Calculated properties

DFT (r2SCAN) gives CoPt5 [#65] an imaginary part of the interband dielectric function at 3 eV of 13 and an imaginary part of the interband dielectric function at 5 eV of 5.1.